Calculated properties

Q: What does PET-OMat-S (machine-learned potential) give for the titanium zirconium tantalum silicide TiZr2TaSi4 [Pmm2]?
A: The ΔEf is -0.45 eV per atom.

Q: What does GGA-PBEsol give for WNbC2 [P4/mmm]?
A: The ΔEf is -0.23 eV per atom.